DFT results

Compound, Space group, Functional, Result
NdCrTeO6, P-31c, r2SCAN+U, average net Bader charge per Nd atom 2.36 e; average net Bader charge per Cr atom 1.89 e; average net Bader charge per Te atom 3.43 e; average net Bader charge per O atom -1.28 e
MnAl, Pnma, r²SCAN, C44 54.4 GPa; C55 43.6 GPa; C66 97.7 GPa
SrZn2N2, C2/m, r²SCAN, C11 184 GPa; C12 85.7 GPa; C13 85.7 GPa; C22 185 GPa; C23 71.3 GPa; C33 211 GPa
RbNaLiBr3, C2/m, r2SCAN+rVV10 shifted to the HSE06 gap, "refractive index along the b axis at 589 nm 1.67; refractive index along the a axis at 589 nm 1.68; RI (λ = 589 nm, ⊥ ab plane) 1.69"
Hf3O, P6_322, r²SCAN, unscreened plasma energy of the conduction electrons 2.78 eV; minimum unscreened plasma energy over polarizations 2.01 eV; lowest bulk plasmon energy 14.45 eV; fraction of incident sunlight absorbed by an opaque specimen 49 %; light transmittance τv of a 10 nm layer 26 %; bandwidth of hyperbolic dispersion 0.00 eV
Sr3FeGe2O9, P-3m1, r2SCAN+U, 3d-projected electron count per Fe site in the occupied bands 5.6; band center ε_3d − EF of occupied Fe states -5.78 eV; 4s-projected electron count per Ge site in the occupied bands 0.6; band center ε_4s − EF of occupied Ge states -8.21 eV; 4p-projected electron count per Ge site in the occupied bands 0.9; band center ε_4p − EF of occupied Ge states -5.05 eV
SrSeO3, P2_1/m, r²SCAN, hull distance 0.0 meV/atom; crystal binding energy relative to isolated atoms 4.62 eV/atom; mass density 4.65 g cm⁻³
KZnSb, P63/mmc, r2SCAN+rVV10, electric field gradient Vzz at K -0.63 ×10²¹ V/m²; EFG asymmetry parameter η at the K site 0.00; magnitude of the K quadrupole coupling constant 0.914 MHz; max. NQR freq. (K) 0.457 MHz; electric field gradient Vzz at Zn 11.2 ×10²¹ V/m²; EFG asymmetry parameter η at the Zn site 0.00